compound	symmetry	functional	Sc 3d contribution to N(E$_{F}$) in states per eV per Sc atom	Ta 5d contribution to N(E$_{F}$) in states per eV per Ta atom	C 2p contribution to N(E$_{F}$) in states per eV per C atom	S 3p contribution to N(E$_{F}$) in states per eV per S atom
C3 S3 Sc4 Ta2	C2/c, no. 15	r2SCAN meta-GGA	0.49	0.88	0.11	0.067